First-principles data

DD-r2SCANH gives a neutral H interstitial in Mg3Cd2ZnS6 (space group P3m1) (48-atom cell) a calculated widest gap near the Fermi level of 1.946 eV and a calculated gap between filled and empty levels of 0.000 eV. hybrid DFT (HSE06) gives Si11C (space group Pmm2) a calculated widest gap near the Fermi level of 0.279 eV and a calculated gap between filled and empty levels of 0.279 eV. DFT (LDA) gives substitutional hafnium on the scandium site in orthorhombic MgScCrS4 (space group Imma, No. 74) (on 1 of 4 sublattice sites) (remark: doubtful: the moment doesn't fit the electron count, so bands are partly filled on this k-mesh) a calculated widest gap near the Fermi level of 0.469 eV and a calculated gap between filled and empty levels of 0.000 eV. DFT (PBEsol) gives a neutral yttrium vacancy (site 1 of 3) in orthorhombic Y4S3O4 (space group Amm2, No. 38) (33-site supercell) a calculated widest gap near the Fermi level of 2.095 eV and a calculated gap between filled and empty levels of 0.000 eV.